First-principles data

Ag-doped Σ5 (001) twist grain boundary in fcc Ir, most stable site, one solute atom per 0.74 nm²; r²SCAN; nearest Ir neighbor distance of the Ag solute: 2.80 angstrom; q_Bader of the Ag solute: 0.22 e; Voronoi cell volume of the Ag solute: 16.5 Å3